First-principles data

Task: estimate the PBEsol+D3 result for triclinic NaLi2H3I2ClBr3 (P1) (remark: doubtful: it includes the strain energy of another functional's geometry).
Answer: formation energy per atom -1.0 eV per atom

Task: estimate the PBEsol+D3(BJ) result for SrSnO3 (Cmcm).
Answer: formation energy per atom -2.4 eV per atom

Q: What does GGA-PBEsol give for cubic LiScAgAl (F-43m)?
A: The formation energy per atom is -0.4 eV per atom.

Task: estimate the HSE result for triclinic Zr2TaNb5S12 (P1).
Answer: formation energy per atom -1.3 eV per atom

Q: What does LDA give for ScZnGaAl (Pmmm)?
A: The formation energy per atom is -0.5 eV per atom.

Task: estimate the MACE-MPA-0 (machine-learned potential) result for monoclinic TiGeN2O (Cc).
Answer: formation energy per atom -1.2 eV per atom

Task: estimate the r²SCAN+D3(BJ) result for rhombohedral TeSe7O18 (R3).
Answer: formation energy per atom -0.7 eV per atom

Task: estimate the r²SCAN result for monoclinic Ag3Sb11 (Cm).
Answer: formation energy per atom 0.1 eV per atom

Q: What does r²SCAN give for PtAl4Si (P4/mmm)?
A: The formation energy per atom is -0.5 eV per atom.

Q: What does PET-OMat-S (machine-learned potential) give for tetragonal ZrTaGa4Al6 (I-42m)?
A: The formation energy per atom is -0.2 eV per atom.

Task: estimate the LDA result for monoclinic Li2HgSnSeTe3 (Cm) (remark: doubtful: it includes the strain energy of another functional's geometry).
Answer: formation energy per atom -0.5 eV per atom

Q: What does r²SCAN give for cubic ZrPdSn (F-43m)?
A: The formation energy per atom is -0.9 eV per atom.

Q: What does GGA-PBEsol give for hexagonal CaCuP (P63/mmc)?
A: The formation energy per atom is -0.9 eV per atom.

Q: What does LDA give for tetragonal Hf4NiAl (I422)?
A: The formation energy per atom is -0.3 eV per atom.

Task: estimate the GGA-PBEsol result for tetragonal Li5BrI4 (I4/mmm).
Answer: formation energy per atom -1.4 eV per atom

Task: estimate the SevenNet-l3i5 (machine-learned potential) result for tetragonal MgNi2Ga (P4/mmm).
Answer: formation energy per atom -0.3 eV per atom

Q: What does r²SCAN give for orthorhombic Ba2SnF6 (Immm)?
A: The formation energy per atom is -3.5 eV per atom.

Q: What does SevenNet-0 (machine-learned potential) give for antiperovskite Mn3PtN (Pm-3m) (remark: not the ground state)?
A: The formation energy per atom is -0.3 eV per atom.

Q: What does r²SCAN+D3(BJ) give for rhombohedral Al5P4Sb (R3m)?
A: The formation energy per atom is -0.6 eV per atom.

Q: What does optB86b-vdW give for rhombohedral In4GaPSb4 (R3m) (remark: doubtful: it includes the strain energy of another functional's geometry)?
A: The formation energy per atom is -0.1 eV per atom.

Q: What does r²SCAN+SOC give for Be2CdZn2Se5 (R3m)?
A: The formation energy per atom is -0.8 eV per atom.

Q: What does RPA@r²SCAN give for trigonal Y3Te2Se (P-3m1) (remark: doubtful: it includes the strain energy of another functional's geometry)?
A: The formation energy per atom is -1.7 eV per atom.

Q: What does r²SCAN give for AgTl2AsTe2 (I-4m2)?
A: The formation energy per atom is -0.1 eV per atom.

Task: estimate the MACE-MPA-0 (machine-learned potential) result for rhombohedral Ti6GaO (R-3).
Answer: formation energy per atom -0.8 eV per atom

Q: What does LDA give for tetragonal Zr8LiPdAg2 (I4/mmm) (remark: doubtful: it includes the strain energy of another functional's geometry)?
A: The formation energy per atom is -0.1 eV per atom.

Task: estimate the r²SCAN result for Sr2Ni2In3Sn3 (C2).
Answer: formation energy per atom -0.4 eV per atom

Q: What does r²SCAN give for CaGaIn5 (P4/mmm)?
A: The formation energy per atom is -0.2 eV per atom.

Q: What does PET-OMAD-S+D3(BJ) (machine-learned potential) give for CuAu-ordered copper gallium telluride?
A: The formation energy per atom is -0.1 eV per atom.
When CuGaTe2 (I-42d) is measured, the formation enthalpy is -168.2 kJ/mol.

Q: What does MACE-MPA-0 (machine-learned potential) give for tetragonal Hg2SiS4 (I-4)?
A: The formation energy per atom is -0.3 eV per atom.

Task: estimate the OFR2 result for CsNaLiSb (R3m).
Answer: formation energy per atom -0.5 eV per atom

Task: estimate the rVV10 result for tetragonal AuGaS2 (I-42d) (remark: doubtful: it includes the strain energy of another functional's geometry).
Answer: formation energy per atom -0.4 eV per atom

Task: estimate the HSE result for SrPdGa3 (I4mm).
Answer: formation energy per atom -0.6 eV per atom